At the GW (G0W0@r2SCAN) level, a neutral Cl self-interstitial in tetragonal ordered Rb0.5Li0.5Cl (P4/nmm) (32-atom cell) shows a theoretical gap between filled and empty levels of 3.501 eV.
At the PBEsol+DMFT level, H incorporated on the O sublattice in γ-nickel(II) orthosilicate (12.5% H) shows a largest lasting moment of a d shell in the paramagnet of 1.890 μB and a largest instantaneous moment of a d shell of 1.918 μB.
At the r2SCAN+rVV10 level, Ag incorporated on the Co sublattice in tetragonal Co2HfSi2 (I4/mmm) (1 in 10) shows a density of states within about 0.4 eV of the Fermi level of 0.523 states/eV per atom.
At the hybrid DFT (HSE06) level, the (100) surface of HfVO4 (C2/m) (18.1 Å film) shows a surface energy of 1.08 J/m2.
At the rVV10 level, a sheet of Sb3AsSe6 (P21/m) (2 layers) shows a theoretical band gap of 0.39 eV.
At the DFT-PBEsol level, a neutral La-on-Au antisite in LaAuOS (Cmme) (32-atom cell, from the pure elements) shows a defect formation energy of -1.46 eV.
At the MACE-MPA-0+D3(BJ) (machine-learned potential) level, a neutral vacancy on the In sublattice in monoclinic SrCuInSe3 (P21/m) (24-atom cell, from the pure elements) shows a defect formation energy of 3.02 eV.
According to hybrid DFT (HSE06), a neutral I interstitial in Pb2AuI7 (P-1) (30-atom cell, from the pure elements) (remark: doubtful: it includes the strain energy of another functional's geometry) has a defect formation energy of 1.00 eV.
At the BEEF-vdW level, tetragonal TiWCu (P4/nmm) shows a density of states within about 0.4 eV of the Fermi level of 0.585 states/eV per atom.
According to r2SCAN+D3(BJ), P incorporated on the O sublattice (site 4 of 4) in triclinic CaCuW2O8 (P-1) (1 in 32) has a net spin moment of the cell of 3 μB and a largest spin moment on one atom of 0.684 μB.
At the rMS-RPBEl level, the (11-20) facet of rhombohedral GaAl2B2As5 (R3m) (3.8 Å film) (remark: doubtful: it includes the strain energy of another functional's geometry) shows a surface energy of 0.35 J/m2.
According to MACE-MPA-0 (machine-learned potential), Li substituting for Zn in PbZn3S4 (P-43m) (1 in 12) has a substitution energy of -1.31 eV.